Simulation summary

We ran r2SCAN meta-GGA on 67.5HfO2·23.8Ta2O5·8.6Al2O3 glass (remark: a learned potential made the glass) and found that its static relative permittivity is 18.7.

We ran r2SCAN with HSE06's shift on amorphous Ga75Ge25 oxide (remark: a learned potential made the glass) and found that its n (λ = 633 nm) is 1.857.

When 66.7HfO2·33.3Ta2O5 glass is calculated with r2SCAN+rVV10 (remark: a learned potential made the glass), the mass density is 8.710 g cm⁻³, the Young's modulus (Y) is 129 GPa, the mean coordination of the cations is 6.27, the average bond distance is 2.052 Å and the ΔE_f is -3.36 eV per atom.

When 43.8HfO2·37.9ZrO2·18.3Ta2O5 glass is calculated with r2SCAN with HSE06's shift (remark: a learned potential made the glass), the computed optical gap E_opt from Tauc extrapolation is 5.00 eV and the n (λ = 633 nm) is 2.106.